According to transition-state theory on PBEsol with r2SCAN+rVV10's prefactor, a single Sb adatom at a densely packed step edge of Al(100) (remark: the same calculation in r2SCAN+rVV10 missed its lab check on barriers) has a rate per path of hopping on the terrace (25 °C) of 16 s⁻¹, a rate per path of hopping on the terrace (100 °C) of 2700 s⁻¹, a rate per path of hopping on the terrace (250 °C) of 920000 s⁻¹ and a rate per path of hopping on the terrace (400 °C) of 2.3e+07 s⁻¹.
At the harmonic transition-state theory on optB88-vdW//rev-vdW-DF2 level, the reaction Mo((CH3)3CN)2Cl2* → Mo((CH3)3CN)Cl2* + (CH3)3CN* on Mo(110) precovered with 6.8 Cl per nm² (1.75 nm² cell) (remark: the same calculation in rev-vdW-DF2 missed its lab check on clean surfaces' barriers; may be too fast, as any rise to the separated fragments isn't counted) shows a log10 of the reaction probability per collision from the gas (300 °C, if the layer doesn't block it) of 0.0.
At the PBEsol level, a Re cluster with 5 atoms on θ-TaN(0001), the next N sites being fully occupied by NH (energetically preferred 3D or upright adsorption geometry) (remark: an idealized termination) shows a shortest Re-Re distance within the cluster of 2.26 Å, a shortest distance to a surface N atom of 2.04 Å, a net Bader charge on the cluster of 1.21 e, a net Hirshfeld spin moment on the cluster of 1.8 μB and an adhesion energy against the free cluster frozen in this shape (positive if bound) of 6.35 eV.
At the PBEsol on r2SCAN geometries level, an interstitial Ti atom in organosilicate glass (SiCOH) with CH3:Si = 1:1 (q = +1, mean over supercells) (remark: not checked against measurements; the glass is a bond-switching model; a saddle is unconfirmed; an electronic state is unsure; a lower path may be missing) shows a barrier to migrate 10 Å from its lowest site of 1.80 eV.
At the RPBE//rev-vdW-DF2 level, SiH3SiH2 adsorbed on Ir(111) precovered with 2.5 Me-amd per nm² (1.61 nm² cell, Me-amd: N,N'-dimethylacetamidinate) (remark: the same calculation in rev-vdW-DF2 missed its lab check on clean surfaces; a bond is so stretched that an adsorbate may be little more than its pieces) shows a formation energy (against SiH4(g) and H2(g)) of -0.77 eV.
According to harmonic transition-state theory on rev-vdW-DF2, the reaction Ru(Cp)* → Ru(cyclo[CCHCHCHCH])* + H* on Ru(10-11) (remark: this method missed its lab check on barriers; an adsorbate's ring lies on the surface, and has nearly left its metal) has a log10 of the backward rate constant in s⁻¹ (300 °C, per site at unit coverages) of 3.7.
At the HSE06 level, a substitutional cadmium impurity at the tantalum site in Aurivillius-phase SrBi₂Ta₂O₉ (Cmc2₁, no. 36) (Δμ_i = 0 for all elements, relative to the elemental phases) (remark: a hybrid suits this metal reservoir poorly; not checked against measurements) shows a formation energy with Fermi level in mid gap of 9.48 eV, a most stable charge with Fermi level in mid gap of -3 e, a formation energy with Fermi level at valence band top (charge +2) of 10.21 eV, a formation energy with Fermi level at valence band top (charge +1) of 10.69 eV, a formation energy with Fermi level at valence band top (charge 0) of 11.21 eV and a formation energy with Fermi level at valence band top (charge -3) of 15.12 eV.
At the r²SCAN level, a Ga atom (bonded to 4 O; 2.87 Å from the defect) at interstitial H (charge -1; as H on metal; nearest metals Ga at 1.5 Å, Ga at 2.3 Å, Ga at 2.9 Å, Ga at 3.3 Å and In at 3.4 Å) in amorphous In-Ga oxide (In:Ga = 1:5) (remark: not checked against measurements; a learned potential made the glass; usually not the lowest form at this charge; without the cell's charged background, about 0.2 eV higher per unit of positive charge; with the core hole its sign may differ) shows an initial-state Ga 1s binding-energy shift (relative to its element's mean in the defect-free film) of -0.06 eV and an initial-state Ga 1s binding-energy shift (relative to the same atom without the defect) of -0.03 eV.
At the HSE06 on r2SCAN geometries level, an O atom (bonded to 2 Ga and 1 Zn; 2.85 Å from the defect) at interstitial H (charge -1; as a hydroxyl; nearest metals Ga at 2.3 Å, Ga at 2.4 Å, Ga at 2.6 Å, Ga at 2.7 Å and Zn at 3.1 Å) in amorphous Ga-Zn oxide (Ga:Zn = 5:1) (remark: such values missed their lab check; a learned potential made the glass; metals trap two of the electrons) shows a quadrupole coupling C_Q of ¹⁷O of 5.79 MHz.
According to PBE0-D3(BJ) on r2SCAN+rVV10 geometries, the reaction Si-OH + H2S → Si-SH + H2O of one molecule with one Si-OH bond in amorphous SiO₂ (OH/Si = 1/6, modeled as Si₃₆O₇₅H₆) (one representative site: d(Si–O) = 1.61 Å, ∠Si–O–H = 117°, attacked Si neighbors 4 O, leaving O neighbors 1 H + 1 Si) (remark: the same calculation in r2SCAN+rVV10 missed its lab check on reaction energies; the glass is a bond-switching model) has a reaction energy (from the free gas and the empty glass, with the by-product removed to the gas, negative if favourable) of 0.64 eV.
According to r2SCAN ΔSCF on r2SCAN+rVV10 geometries, a Zr atom (bonded to 4 O, and to O of the surface) of intact adsorbed Zr(OEt)4 on α-cristobalite SiO₂(101) slab with single (Q3) silanols at a coverage of 4.9 nm⁻² (at a coverage of 0.61/nm²) (remark: not checked against measurements; less sure for a transition metal in a compound) has a core-level Zr 3d5/2 binding-energy shift (relative to Zr bonded to 4 O in gaseous Zr(OEt)4) of 0.26 eV, an initial-state part of the Zr 3d5/2 shift (relative to Zr bonded to 4 O in gaseous Zr(OEt)4) of 0.87 eV and a final-state (screening) part of the Zr 3d5/2 shift (relative to Zr bonded to 4 O in gaseous Zr(OEt)4) of -0.61 eV.
At the DD-PBE0 on HSE06 geometries level, a lithium–scandium defect pair (Li_Ga–Sc_Ga) in wurtzite GaN (P6₃mc, no. 186) (charge -1, spin 1/2, about C1 symmetry, nucleus: N with 4 Ga at 1.95 to 1.96 Å, 2.99 Å from the atom with the most spin) shows an isotropic ¹⁴N hyperfine coupling a of 3.71 MHz, an axial ¹⁴N hyperfine coupling b (A∥ = a + 2b) of 2.68 MHz, a quadrupole coupling eQVzz/h of ¹⁴N of 0.17 MHz and a net spin on the atom (in its Voronoi cell) of 0.047 electrons.
According to optB88-vdW//rev-vdW-DF2, the surface reaction SiCl₂I_ads → SiCl₂_ads + I_ads on NiSi(010) terminated by both Ni and Si atoms (axis convention b < a < c) (remark: not checked against measurements) has a reaction energy (each species adsorbed separately) of -0.72 eV.
According to DD-PBE0 on HSE06 geometries, a beryllium–lithium defect pair (Be_Ga–Liᵢ) in β-Ga₂O₃ (C2/m, no. 12) (charge +1, spin 1/2, on the Ga site with 4 O at a mean 1.84 Å, about Cs symmetry, nucleus: O with 4 Ga at 1.89 to 2.11 Å, 2.63 Å from the atom with the most spin, mean of 2 alike) has an isotropic ¹⁷O hyperfine coupling a of -7.60 MHz, an axial ¹⁷O hyperfine coupling b (A∥ = a + 2b) of -7.93 MHz, a quadrupole coupling eQVzz/h of ¹⁷O of -2.23 MHz and a net spin on the atom (in its Voronoi cell) of 0.042 electrons.
At the rev-vdW-DF2//r2SCAN+rVV10 level, the ligand transfer F* + SiH2Cl2 → Cl* + SiH2FCl, which hands Cl to a top Al atom (originally bonded to 3 O and 3 F) on fluorinated α-Al₂O₃(0001) with 15.3 F/nm² (1.37 nm² supercell) (remark: r2SCAN+rVV10 missed its lab check on barriers; a surface atom is also pulled from its site) shows an activation barrier (from the adsorbed state) of 2.98 eV, a transition-state energy (relative to the separated reactants) of 2.74 eV, a reverse barrier (from the adsorbed products) of 1.14 eV and an overall barrier (largest rise from any state to a later one, desorption included) of 2.98 eV.
At the HSE06 level, an O vacancy with added NH near the interface of orthorhombic HfO₂(100) on amorphous SiO₂ (within orthorhombic-phase HfO₂ at a distance of 0.7 Å from interface 1) (remark: one site in one model; the passivant doesn't stay bonded at the defect; its depth differs with its charge) shows a net spin moment (charge state +4) of 0.00 μB.
At the r²SCAN level, the (001) surface of TiAl₃ (I4/mmm, no. 139) (D0₂₂, asymmetric 17.1 Å slab, relaxed in (1×1), interplanar gap at the cut 2.14 Å, Al and mixed Ti–Al faces, on the Al face the Ti 1.98 Å beneath the outermost atom) (remark: r2SCAN probably overstates the clean faces' magnetism) shows an outward displacement from the bulk site of 0.01 Å, a lateral displacement from the bulk site of 0.00 Å, a Bader charge of 0.82 e, a shortest Ti-Al distance of 2.704 Å and an atomic magnetic moment of 0.01 μB.
At the r2SCAN+rVV10 level, cubic rocksalt (B1) GaN with beryllium and zirconium substituting 25% and 25% of the cations, respectively (fully relaxed Ga₂₄Be₁₂Zr₁₂N₄₈ supercell, one special quasi-random structure) (remark: this method missed its lab check) shows an energy relative to the wurtzite phase of 433.4 meV per formula unit.
At the PW6B95-D3(BJ)//ωB97X-D3(BJ) level, the gas-phase protolysis Ta(CH3)2(OH)Cl2 + H2O → Ta(CH3)(OH)2Cl2 + CH4 (remark: the same calculation in ωB97M-V missed its lab check on activation energies) shows an activation enthalpy at 298 K (from separated reactants, singlet path) of 32.6 kJ/mol.
At the optB88-vdW//rev-vdW-DF2 level, the reaction AlCl3* → AlCl2* + Cl* on Al-terminated θ-CuAl2(001) precovered with 2.2 acac per nm² (1.83 nm² cell, acac: acetylacetonate) (remark: the same calculation in rev-vdW-DF2 missed its lab check on clean surfaces' barriers; the surface itself rearranges; the layer rearranges into a lower form than its reference; the saddle has no imaginary mode on a rigid slab; counts from the reactant's rearranged layer; the top may be too high, as its layer is in a higher form than the reactant's) shows an activation barrier from the adsorbed reactant of 0.45 eV.
According to r2SCAN-D4/SMD//B3LYP-D4, the aqueous cleavage of the Si-N bond of Si(NH2)2(OH)-NHSiH3 (a cluster model of silicon nitride) by F⁻ (4 further explicit waters, etchant at 1 mol/L, an alternative to the lowest path found, associative path) (remark: this method missed its lab check; ωB97M-V's Si-N barriers are far below those from measured etch rates) has a Gibbs energy barrier at 25 °C (largest rise from the reactants or any minimum reached first) of 65.7 kJ/mol.
At the RPBE level, a regular Hf-O bond near the interface of HfO₂ on Ge(001) (1.8 Å into the amorphous HfO2 from interface 1, the upper (001) face of Ge against HfO2, total charge 0, reaction: among the atoms of Hf-O + HF, a step that breaks O-Hf, O-Hf, O-Hf, O-Hf, Hf-O and O-H and forms O-Hf and O-H) (remark: one path at one site in one model; a more direct path may be much lower; not checked against measurements) shows an energy of the transition state relative to the neutral site alone and HF in the gas of 1.01 eV.
According to r2SCAN on r2SCAN+rVV10 geometries, a surface O atom (bonded to 3 Hf, and to Mo of the adsorbate; 1.3 Å below the adsorbate-free surface's top heavy atom) beside intact adsorbed MoO2Cl2 on hydroxylated (1̄11) surface of monoclinic HfO₂ (2.3 terminal OH/nm², 2.3 bridging OH/nm², 2.3 H₂O/nm²) (at a coverage of 0.76/nm²) (remark: a bond of the surface opens) has a Bader charge of O (ground state) of -1.27 e and a Bader charge of O (with the core hole, counting its charge) of -0.81 e.
According to PBE0-D3(BJ)//ωB97X-D3(BJ), the exchange reaction Nb(CH₃)₂Cl₃(g) + Al(CH₃)₃(g) → Nb(CH₃)₃Cl₂(g) + Al(CH₃)₂Cl(g) (remark: not checked against measurements) has a reaction enthalpy at 298 K of -21.2 kJ/mol.
According to PBEsol on r2SCAN geometries, zinc diffusing by the vacancy mechanism in Zr (P6₃/mmc, no. 194) (occupying the Zr lattice site, associated with a missing Zr atom) (remark: the same calculation in r2SCAN missed its lab check on differences between solutes) has an activation energy of diffusion with equilibrium vacancies of 3.03 eV and an activation energy of diffusion at a fixed vacancy concentration of 0.85 eV.
At the HSE06-D3(BJ)//r2SCAN+rVV10 level, the reaction Y* + TaF5(g) → [1 Ta in Y's place, with 2 F adsorbed]* + YF3(g) at a top Y atom (originally bonded to 5 O) on bare bixbyite-type Y₂O₃(111) (1.94 nm² supercell) (remark: not checked against measurements) shows a reaction energy of the conversion of -2.91 eV.
According to DD-r2SCAN, a substitutional carbon impurity at the silicon site in β-Si₃N₄ (μ_tot(q = +1) = 1 μB, μ_tot(q = 0) = 0 μB) (remark: from an extrapolated curve; such values missed their lab check) has a relaxation energy (charge +1, from the geometry of charge 0) of 1.45 eV.
At the DD-RSH-CAM level, a substitutional cobalt impurity at the magnesium site in MgZnO₂ (Pmc2₁, no. 26) (alloy with ordered site occupancies) (remark: less sure for a partly filled d or f shell; the host's gap may be too wide; this method missed its lab check) shows a transition level above valence band (+3/+1) of 0.57 eV, a transition level below conduction band (+3/+1) of 5.16 eV, a transition level above valence band (+1/0) of 2.81 eV and a transition level below conduction band (+1/0) of 2.92 eV.
At the HISS level, an H interstitial near where Si₃N₄ meets the (11̄00) face of GaN (0.0 Å deep on the GaN side of interface 2, q = +1 bonds to 1 N, q = -1 bonds to 1 Si) (remark: one site in one model; the defect moves or rebonds away from this site; the H stays a proton, with its electrons on the stack's own atoms; its depth differs with its charge; the same calculation in HSE06 missed its lab check) shows an effective correlation energy U (charge 0) of -1.02 eV.
At the HSE06 level, a Ga dangling bond (backed by two As and one O) with added OH near the interface of Al2O3 on Ga-terminated GaAs(001) (interface 2: GaAs(001)/Al₂O₃, lower GaAs face, cation termination, 0.5 Å into GaAs) (remark: one site in one model; the site was built around H, so may be tight; a lower structure may be missing; not checked against measurements) shows a binding energy (positive if bound) relative to a free OH radical (charge 0 before and after) of 4.17 eV, a binding energy (positive if bound) relative to a free OH radical (Fermi level at the VBM of GaAs) of 3.31 eV, a binding energy (positive if bound) relative to a free OH radical (Fermi level at mid-gap of GaAs) of 3.93 eV and a binding energy (positive if bound) relative to a free OH radical (Fermi level at the CBM of GaAs) of 3.97 eV.
According to LAK on r2SCAN geometries, an In atom (bonded to 5 O and 1 H; to 5 O without the defect; 1.98 Å from the defect) at interstitial H (charge -1; as H on metal; nearest metals In at 1.8 Å, In at 2.0 Å, In at 3.0 Å, In at 3.4 Å and Ga at 3.5 Å) in amorphous ternary oxide containing indium and gallium in a mole ratio of 2 to 1 (remark: such values missed their lab check, which had only other elements; a learned potential made the glass; usually not the lowest form at this charge; includes a lasting rearrangement of the glass) has a quadrupole coupling C_Q of ¹¹⁵In of 187 MHz.
According to DD-PBE0 on HSE06 geometries, an aluminum–hydrogen defect pair (Al_Hf–Hᵢ) in HfZrO₄ (Pc, no. 7) (polar orthorhombic phase, Hf and Zr in alternate (001) planes, charge -1, spin 1/2, about C1 symmetry, nucleus: Zr with 7 O at 2.06 to 2.48 Å, with the most spin) (remark: not checked against measurements; this charge is never the stable one) has a quadrupole coupling eQVzz/h of ⁹¹Zr of 45.8 MHz.